Computed values

Within DFT (r2SCAN), tungsten (W) (space group Im-3m) (under uniaxial compression along [110], all other stress components relaxed) is found to have a d(W–W) of the most stretched bond at a compressive strain of 0% of 3.167 Å, a d(W–W) of the most stretched bond at a compressive strain of 0.8% of 3.173 Å, a d(W–W) of the most stretched bond at a compressive strain of 2% of 3.184 Å, a d(W–W) of the most stretched bond at a compressive strain of 4% of 3.204 Å, a d(W–W) of the most stretched bond at a compressive strain of 6% of 3.232 Å and a d(W–W) of the most stretched bond at a compressive strain of 8% of 3.267 Å.